According to PBEsol on HSE06 geometries, Al on Si's site next to Mg on Si's site in 4H-SiC (P63mc) (4H polytype, charge 0, spin 3/2, on the hexagonal site of Si and the quasi-cubic site of Si, about Cs symmetry, nucleus: C with 2 Si at 1.83 Å, 1 Al at 1.96 Å and 1 Mg at 2.10 Å, with the most spin) has an isotropic ¹³C hyperfine coupling a of 8.55 MHz, an axial ¹³C hyperfine coupling b (A∥ = a + 2b) of 11.8 MHz and a net spin on the atom (in its Voronoi cell) of 0.446 electrons.